Simulation summary

We ran HSE on a Zn-for-B substitution in cubic BN (charge +1, spin 1, about C3v symmetry, nucleus: B with 4 N at 1.56 to 1.57 Å, 2.8 Å from the atom with the most spin, mean of 3 alike) and found that its C_Q(¹¹B) is -0.11 MHz, its spin density integrated over the atom's Voronoi cell is -0.003 electrons, its PAW-sphere s spin population of the atom is -0.001 electrons and its net p-electron spin within the atom's projector augmented-wave sphere is -0.002 electrons. We ran HSE on the B–Y complex (BSi–YHf) in HfSiO4 (hafnium(IV) silicate) (I41/amd) (charge -1, spin 1/2, about Cs symmetry, nucleus: B with 4 O at 1.46 to 1.49 Å, part of the defect, 1.48 Å from the atom with the most spin) and found that its C_Q(¹¹B) is 0.78 MHz, its EFG asymmetry parameter η is 0.02, its spin density integrated over the atom's Voronoi cell is -0.014 electrons, its PAW-sphere s spin population of the atom is -0.004 electrons and its net p-electron spin within the atom's projector augmented-wave sphere is -0.010 electrons. We ran r²SCAN on HSE06 geometries on B on Ga's site next to Mn on Ga's site in wurtzite GaN (P63mc) (charge +1, spin 3/2, about C1 symmetry, nucleus: B with 4 N at 1.65 to 1.67 Å, part of the defect, 3.15 Å from the atom with the most spin) and found that its C_Q(¹¹B) is 0.18 MHz and its spin density integrated over the atom's Voronoi cell is 0.018 electrons. We ran r²SCAN on HSE06 geometries on the B–vacancy complex (BAl–VN) in wurtzite aluminium nitride (P63mc) (charge +2, spin 1/2, about Cs symmetry, nucleus: B with 3 N at 1.52 to 1.53 Å, part of the defect, 3.68 Å from the atom with the most spin) and found that its C_Q(¹¹B) is 3.64 MHz and its spin density integrated over the atom's Voronoi cell is 0.034 electrons. We ran HSE on the B–B complex (BC–BC) in C (carbon) (Fd-3m) (charge -1, spin 1/2, about D3d symmetry, nucleus: B with 3 C at 1.56 Å and 1 B at 1.77 Å, part of the defect and with the most spin, mean of 2 alike) and found that its C_Q(¹¹B) is 2.04 MHz, its EFG asymmetry parameter η is 0.00, its spin density integrated over the atom's Voronoi cell is 0.310 electrons, its PAW-sphere s spin population of the atom is 0.016 electrons and its net p-electron spin within the atom's projector augmented-wave sphere is 0.224 electrons.